KRhTlH7 (Cm) was studied in r2SCAN, where its formation energy from the elements equals -0.11 eV atom⁻¹. Cs$_2$BeAs$_2$ (C2/c) was studied in HSEsol, where its formation energy from the elements equals -0.39 eV atom⁻¹. Within r2SCAN, EuCd2As2 (P-3m1) is found to have a formation energy from the elements of -0.78 eV atom⁻¹. Within HSE06, beta-plumbous fluoride is found to have a formation energy from the elements of -2.40 eV atom⁻¹. In the lab, it shows a formation enthalpy of -675.99 kJ/mol (β, 298.15 K). Within PBE, Co$_5$Pt$_{13}$Sn$_2$ (P4/mmm) is found to have a formation energy from the elements of -0.14 eV atom⁻¹. AgCoF$_3$ (C2/m) was studied in r2SCAN+U, where its formation energy from the elements equals -1.83 eV atom⁻¹. K$_2$LiBi (Cmcm) was studied in r2SCAN, where its formation energy from the elements equals -0.56 eV atom⁻¹. Within PBE, K$_2$(NH$_3$)H$_2$ (Amm2) is found to have a formation energy from the elements of -0.24 eV atom⁻¹. Within r2SCAN, Ba3Sc4O9 (I4/mmm) is found to have a formation energy from the elements of -3.49 eV atom⁻¹. Within r2SCAN, VMn$_2$As (Fm$\bar{3}$m) is found to have a formation energy from the elements of -0.11 eV atom⁻¹. Within r2SCAN, NaSrBiF$_6$ (P3) is found to have a formation energy from the elements of -3.27 eV atom⁻¹. Ti$_6$Ni$_7$Al$_8$Si$_8$ (Fm$\bar{3}$m) was studied in r2SCAN, where its formation energy from the elements equals -0.64 eV atom⁻¹. BaMn$_2$Te$_3$ (Cmcm) was studied in r2SCAN, where its formation energy from the elements equals -1.06 eV atom⁻¹. Within r2SCAN, SrAg$_2$(CN)$_4$ (I4/mmm) is found to have a formation energy from the elements of -0.01 eV atom⁻¹. Cs2Al2SiAs4 (Ibam) was studied in r2SCAN+rVV10, where its formation energy from the elements equals -0.64 eV atom⁻¹. Within r2SCAN, Co$_2$V$_3$O$_{10}$ (C2) is found to have a formation energy from the elements of -2.06 eV atom⁻¹.